Calculated properties

With HSE06 hybrid DFT, we obtain for the point defect As(Ge) in orthorhombic GeSe (remark: this method missed its lab check) a highest stable defect charge state of 1 e and a lower limit of the stable charge states of -1 e.
Calculations on interstitial O in Zr3Al in Pm-3m with DFT (PBEsol) (remark: not checked against measurements) yield a ΔEf relative to the most stable O site (Zr-rich limit set by E_f = 0 for a native defect) of 0.00 eV, a ΔEf relative to the most stable O site (Al-rich limit set by E_f = 0 for a native defect) of 0.00 eV and an E_f − E_f,min for O sites at mid-range chemical potentials of 0.00 eV.
With r2SCAN meta-GGA, we obtain for a Ga atom (neighbours O at 1.86, 1.86, 1.87 and 1.95 Å; nearest metal Ga at 3.05 Å; 4.72 Å from the defect) at an O vacancy (charge +1; the missing O was bonded to 2 Ga and 1 Zn; nearest metals Ga at 1.8 Å, Ga at 2.1 Å, Zn at 2.4 Å, Ga at 2.8 Å and Ga at 3.2 Å) in amorphous Ga-Zn oxide (Ga:Zn = 5:1) (remark: a learned potential made the glass; this form is never the stable one in HSE06) a s-channel spin population in the atom's projector augmented-wave sphere of 0.011 electrons, a p contribution to the atom's net spin in its projector augmented-wave (PAW) sphere of 0.005 electrons and a d-projected spin population within the atomic PAW sphere of 0.002 electrons.
Calculations on the point defect Br(i) in Mo in Im-3m (a further low-energy defect structure, 8 Mo adjacent to the Br atom, which lies 1.76 Å from the closest ideal Mo site) with RPBE on rescaled r2SCAN geometries (remark: not checked against measurements; the small cell strains the interstitial, raising its energy) yield a relative energy (above r2SCAN's most stable site, which has Br next to 5 Mo, host Mo displaced off the lattice sites; without zero-point energy) of 0.08 eV.
With r2SCAN+rVV10//rev-vdW-DF2, we obtain for the reaction Ni(CO)4* → Ni(CO)3* + CO* on Al/Ni-terminated NiAl(110) precovered with 5.3 CH3 per nm² (0.94 nm² cell) (remark: the same calculation in rev-vdW-DF2 missed its lab check on clean surfaces' barriers; the layer rearranges into a lower form than its reference; counts from the reactant's rearranged layer; the top may be too high, as its layer is in a higher form than the reactant's; the top lies below the separated reactants or products) a transition-state energy relative to the adsorbed reactant of -0.03 eV.
With r2SCAN with semicore states, we obtain for a Zn atom (bonded to 4 O at 1.94 to 2.12 Å) in non-crystalline In–Ga–Zn oxide with [In]:[Ga]:[Zn] = 3:1:2 (non-defective cell, melt-quench realization 4) (remark: such values missed their lab check; a learned potential made the glass) a nuclear quadrupole coupling constant C_Q of ⁶⁷Zn of 19.1 MHz.
With LAK ΔSCF on r2SCAN geometries, we obtain for an O atom (of a hydroxyl; neighbours Ga at 1.83 Å (which has 4 O), Zn at 2.19 Å (3 O); H at 0.979 Å; 0.98 Å from the defect) at interstitial H (charge -1; as a hydroxyl; nearest metals Ga at 2.3 Å, Zn at 2.5 Å, Ga at 2.8 Å, Zn at 2.8 Å and Ga at 2.9 Å) in non-crystalline In–Ga–Zn oxide with [In]:[Ga]:[Zn] = 1:3:2 (remark: a learned potential made the glass; metals trap two of the electrons, and in HSE06 such forms are almost never as stable as charge +1; without the cell's charged background, about 0.2 eV higher per unit of positive charge) an O 1s XPS binding energy shift vs. the mean over O atoms in the defect-free film of 1.35 eV.
Calculations on the reaction Ni(CH3C(O)CHC(CH2)O)(acac)* → Ni(acac)* + CH3C(O)CHC(CH2)O* on Si-terminated NiSi2(111) (acac: acetylacetonate) with harmonic transition-state theory on r2SCAN+rVV10//rev-vdW-DF2 (remark: the same calculation in rev-vdW-DF2 missed its lab check on barriers; the barrier may be too low, as DFT didn't follow the whole path; the barrier may be far too high, as the path may not begin at the reactant's lowest pose) yield a lg(k_fwd/s⁻¹) at 200 °C of 7.2, a lg(k_fwd/s⁻¹) at 300 °C of 8.4, a lg(k_fwd/s⁻¹) at 400 °C of 9.2 and a log10 of the reverse rate constant in s⁻¹ at 300 °C, per site at unit coverages of 3.2.
Calculations on the reaction Ti(CH3)2Cp2* → Ti(cyclo[CCHCHCHCH])(CH3)2(Cp)* + H* on Si-terminated C54-TiSi2(111) precovered with 17.6 Ti per nm² (1.82 nm² cell) with RPBE//rev-vdW-DF2 (remark: the program warned about an electronic state; it may split as it lands; the barrier may be too low, as DFT didn't follow the whole path) yield a transition-state energy relative to the adsorbed reactant of 0.11 eV.
Calculations on an extra Cl atom in amorphous MoN (mean over cells, without zero-point energy) with PBEsol on rescaled r2SCAN geometries (remark: not checked against measurements; a site's energy may be too low, if the glass itself settled; a most stable site has a host atom moved to another place, and a lower one may have been missed; the glass itself settled at a site, which makes this unsure; leaves out a cell with no converged saddle; for H in metallic glasses such barriers are mostly above the measured ones; a learned potential made the glass) yield a diffusion barrier of 4.46 eV.
Calculations on a-InGaZnO (In:Ga:Zn = 3:1:1) with one O atom replaced by F (O site originally coordinated by Zn (1.91 Å) and two In (2.02, 2.03 Å), EF at the CBM, referenced to ½F2 and ½O2) with HSE06 hybrid DFT (remark: a learned potential made the glass; not checked against measurements; one site in one model) yield a ΔEf (charge +1) of -1.10 eV.
With HSE06 hybrid DFT, we obtain for the (W(Hf)–Va(Hf)) defect complex in monoclinic HfO2 in P2_1/c (ground-state configuration in each charge state) (remark: not checked against measurements) a ΔV_rel (q = -2, EF = EV) of 0.3 Å3, a defect relaxation volume in charge state -2 at EF = E_CBM of 0.2 Å3, a dE_f/dε_∥ ((001) biaxial strain, tension positive, charge state -2, EF = E_VBM) of -96 meV/% and a formation energy strain slope, uniaxial tension ∥ [100], q = -2, EF − E_VBM = 0 of -102 meV/%.
Calculations on the reaction N-H* + N-Hf(NMe2)3* → (N)2Hf(NMe2)2* + HNMe2 (later ligand exchange; following N-H* + Hf(NMe2)4 → N-Hf(NMe2)3* + HNMe2; the grafted Hf is bonded to one NH and one NH2 of the surface) on β-Si3N4(0001) with 6.0 NH2 and 6.0 NH per nm² (1.50 nm² cell) with ωB97M-V//r2SCAN+rVV10 (remark: not checked against measurements) yield a reaction energy ΔEr to the isolated products of 0.77 eV, a reaction energy including product desorption, at the best site found of 0.41 eV, a reaction energy with products still adsorbed of -0.10 eV and an E_des of the gaseous product of 0.86 eV.
With optB88-vdW//rev-vdW-DF2, we obtain for CH3 adsorbed on Si-terminated CoSi2(111) with 16.1 × 10¹⁴ atoms/cm² of predeposited Si (periodic surface cell of 1.12 square nanometres) (remark: the same calculation in rev-vdW-DF2 missed its lab check on clean surfaces) an E_ads (negative if bound) of -2.75 eV and a ΔΔE_ads vs. clean surface (positive = weaker binding) of -0.43 eV.
Calculations on monoclinic HfO2, space group P21/c, doped with scandium (6.25% of cation sites) and containing 1.56% compensating oxygen vacancies (film constrained in plane to the (111) net of the polar phase, biaxially strained by -2%, own lowest-energy orientation, alloy modeled by one Hf30Sc2O63 SQS) with r2SCAN meta-GGA (remark: not checked against measurements; the monoclinic phase is strongly distorted) yield a calculated energy gap (counting any defect levels) of 4.3 eV.
Calculations on adsorbed atomic H on the (111) surface of Cu in Fm-3m (unreconstructed, with the A step (close-packed, with a square microfacet), on the vicinal (557) surface with terraces 12.4 Å wide, one H per 7.6 Å of step, with H at the step, bonded to 2 Cu of the step's edge and 2 Cu of the step's foot) with DFT (PBEsol) yield a vertical distance above the unrelaxed step edge of -0.70 angstrom, a Δx from the unrelaxed step edge (+x towards the lower terrace) of 1.07 angstrom and a shortest hydrogen-copper distance of 1.81 angstrom.
Calculations on Si-Si bond cleavage in Si(OH)3-SiH3 (a cluster model of silicon) by HF in aqueous solution (associative attack at 1 molar etchant, with 6 more water molecules included explicitly) with ωB97M-V/SMD//B3LYP-D4 (remark: this method missed its lab check) yield an electronic energy of the reactant complex relative to the isolated reactants of -51.3 kJ mol⁻¹, an Eel(TS1, Si-F formation) − Eel(separated reactants) of -22.7 kJ mol⁻¹, an electronic energy of the adduct intermediate relative to the separated reactants of -37.2 kJ mol⁻¹, an electronic energy of the second transition state relative to the separated reactants (Si-Si breaks and H transfer) of 3.8 kJ/mol and a ΔE_elec of the product complex vs. separated reactants of -178.7 kJ mol⁻¹.
Calculations on a surface Al atom (bonded to 6 Ru and 3 Al, and to 2 C of the adsorbate; 0.3 Å below the adsorbate-free surface's top heavy atom) beside intact adsorbed NiCp2 on clean RuAl(110) slab (θ = 1.00 nm⁻²) with r2SCAN ΔSCF on r2SCAN+rVV10 geometries (remark: its lab check passed, but had no case like this; partly dissociated, with a bond stretched by over 18%) yield an aluminum 2p3/2 core-electron binding energy shift (ΔCEBE) from the same level in the substrate of 0.31 eV, an initial-state contribution to the Al 2p3/2 core-level shift relative to the substrate peak of 0.29 eV and a final-state contribution to the Al 2p3/2 core-level shift relative to the substrate peak of 0.02 eV.
Calculations on CF(ads) → C(ads) + F(ads) on W(110) with harmonic transition-state theory on rev-vdW-DF2 (remark: this method missed its lab check on barriers) yield a lg(k_fwd/s⁻¹) at 200 °C of 5.5, a lg(k_fwd/s⁻¹) at 300 °C of 6.7, a lg(k_fwd/s⁻¹) at 400 °C of 7.6 and a log10 of the reverse rate constant in s⁻¹ at 300 °C, per site at unit coverages of -4.9.
With r2SCAN meta-GGA, we obtain for the Ti_Al + H_i defect complex in CuAl2 in I4/mcm (θ phase structure, 96-site supercell, 1.87 Å apart, sharing 2 host neighbours, H beside 2 Al) a relaxation volume difference ΔΩ_rel (pair minus sum of isolated defects) of -1.5 Å3, a max. displacement of a matrix atom of 0.48 angstrom, a Bader charge on Ti of 1.20 e, a shortest titanium-aluminum distance of 2.71 angstrom, a distance of the titanium atom from its nominal lattice position of 0.47 angstrom and a Bader charge on H of -0.93 e.
With r2SCAN with half a core hole, we obtain for an O atom (neighbours Zn at 1.94 Å (which has 4 O), Ga at 1.95 Å (5 O), Zn at 2.04 Å (4 O), In at 2.17 Å (5 O)) in amorphous InGaZnO4 of low density (5.24 g/cm³) (defect-free, quenched sample 2, 1 eV broadening, energy scale calibrated to ZnO's measured peak) (remark: not checked against measurements; a learned potential made the glass) a X-ray absorption cross-section σ at O K-edge peak 1 of 2 of 0.95 Mb and an O K-edge XAS peak cross-section (peak 2 of 2) of 1.28 Mb.
Calculations on gaseous ZrBr4 (10 Pa in N2 carrier gas at 100 Pa) with ωB97M(2)//PBE0-D3(BJ) (remark: not checked against measurements) yield a log10 of the equilibrium monomer fraction at 100 °C, per formula unit of 0.0, a log10 of the equilibrium monomer fraction at 200 °C, per formula unit of 0.0, a log10 of the equilibrium monomer fraction at 300 °C, per formula unit of 0.0 and a log10 of the equilibrium monomer fraction at 400 °C, per formula unit of 0.0.
With ωB97M-V//ωB97X-D3(BJ), we obtain for the gas-phase dissociation C2F5CH2OH⁺ → CF3CF2CH2O⁺ (rearranged) + H (parent molecule: 2,2,3,3,3-pentafluoro-1-propanol) (remark: not checked against measurements) a reaction energy for dissociation at 0 K of 1.41 eV.
With r2SCAN meta-GGA, we obtain for an O atom (bonded to 1 In and 2 Ga; 2.99 Å from the defect) at interstitial H (charge -1; as a hydroxyl; nearest metals In at 2.6 Å, In at 2.8 Å, In at 2.9 Å, Ga at 3.0 Å and In at 3.1 Å) in amorphous In-Ga-Zn oxide (In:Ga:Zn = 2:2:1) (remark: such values missed their lab check; a learned potential made the glass; the structure isn't a minimum in HSE06; metals trap two of the electrons, and in HSE06 such forms are almost never as stable as charge +1; includes a lasting rearrangement of the glass) a ¹⁷O C_Q of 5.43 MHz and an EFG asymmetry parameter η of 0.16.
With HSE06 on r2SCAN geometries, we obtain for an O atom (bonded to 2 In and 1 Ga; 2.89 Å from the defect) at an O vacancy holding one H (charge -1; as H on metal; the missing O was bonded to 3 In; nearest metals In at 1.7 Å, In at 2.1 Å, In at 2.3 Å, Ga at 3.0 Å and Zn at 3.1 Å) in non-crystalline In–Ga–Zn oxide with [In]:[Ga]:[Zn] = 4:2:3 (remark: such values missed their lab check; a learned potential made the glass; it may ionize in a larger cell; metals trap two of the electrons, and in HSE06 such forms are almost never as stable as charge +1) a ¹⁷O C_Q of 5.66 MHz.
Calculations on an isolated pair of neutral V and Te atoms (lowest electronic state found, head-on collision, by centre-of-mass energy) with scalar-relativistic r2SCAN (remark: not checked against measurements) yield a r_min at 300 eV of 0.863 angstrom, a r_min at 1000 eV of 0.613 angstrom and a r_min at 3000 eV of 0.4305 angstrom.
With r2SCAN meta-GGA, we obtain for an O atom (bonded to 1 In and 3 Zn at 1.96 to 2.41 Å) in non-crystalline In–Ga–Zn oxide with [In]:[Ga]:[Zn] = 1:1:4 (non-defective cell, melt-quench realization 3) (remark: such values missed their lab check; a learned potential made the glass) a ¹⁷O C_Q of -2.71 MHz and an EFG asymmetry parameter η of 0.73.
Calculations on Li8Pb3 in R-3m (r2SCAN-relaxed structure) with PBEsol + Boltzmann transport with a constant mean free path (remark: the same calculation in r2SCAN missed its lab check; so anisotropic that a polycrystal's value can lie far from the mean) yield a weak-field ordinary Hall coefficient at 295 K with the magnetic field along the a axis of 0.548 ×10⁻¹⁰ m³/C, an ordinary Hall resistivity per unit field ρH/B at 295 K for weak B along c (negative for electron-like conduction) of 5.27 ×10⁻¹⁰ m³/C and a directionally averaged low-field Hall coefficient R0 at T = 295 K of 2.12 ×10⁻¹⁰ m³/C.
With harmonic transition-state theory on optB88-vdW//rev-vdW-DF2, we obtain for MoN(CO)* dissociation to Mo(CO)* and N* on β-Mo2N(001) (Mo/N termination) (remark: the same calculation in rev-vdW-DF2 missed its lab check on barriers; the saddle has no imaginary mode on a rigid slab) a lg(k_fwd/s⁻¹) at 200 °C of 5.2, a lg(k_fwd/s⁻¹) at 300 °C of 6.5, a lg(k_fwd/s⁻¹) at 400 °C of 7.4 and a log10 of the reverse rate constant in s⁻¹ at 300 °C, per site at unit coverages of 7.6.
With DFT (PBEsol), we obtain for the (C(N)–Va(N)) defect complex in 2H-AlN (at the lowest point of the migration energy curve) (remark: a rival form or path lies close; not checked against measurements) a relaxation volume of the defect with charge 0 of 2.4 Å3.
With r2SCAN-D4/SMD//B3LYP-D4, we obtain for the aqueous cleavage of the Si-O bond of Si(CH=CH2)(OH)2-OSiH3 (a cluster model of a low-k film or a silane's monolayer) by HF2⁻ (associative attack at 1 molar etchant, with 3 more water molecules included explicitly) (remark: this method missed its lab check) a G_rel of the reactant complex (RC) at 25 °C, with the infinitely separated reactants set to zero of 5.8 kJ mol⁻¹, a Gibbs free energy change at 25 °C from the separated reactants to transition state 1 (Si-F bond-forming step) of 41.8 kJ mol⁻¹, a relative Gibbs energy of the intermediate adduct (25 °C, separated reactants taken as zero) of 30.9 kJ mol⁻¹, a free energy of the second transition state (Si–O bond breaking and hydrogen transfer) with respect to the isolated reactants at 25 °C of 39.5 kJ mol⁻¹ and a free energy of the product complex with respect to the isolated reactants at 25 °C of 0.7 kJ mol⁻¹.
With LAK on r2SCAN geometries, we obtain for an H atom (neighbours Zn at 1.69 Å (which has 3 O), In at 1.90 Å (4 O); nearest O at 2.60 and 2.60 Å) at interstitial H (charge -1; as H on metal; nearest metals Zn at 1.7 Å, In at 1.9 Å, Ga at 2.9 Å, Zn at 3.4 Å and Zn at 3.5 Å) in non-crystalline In–Ga–Zn oxide with [In]:[Ga]:[Zn] = 1:1:2 (remark: such values missed their lab check, which had only other elements; a learned potential made the glass; usually not the lowest form at this charge; the sign means little, as η is near 1) a nuclear quadrupole coupling constant C_Q of ²H of 0.041 MHz and an EFG asymmetry parameter η of 0.91.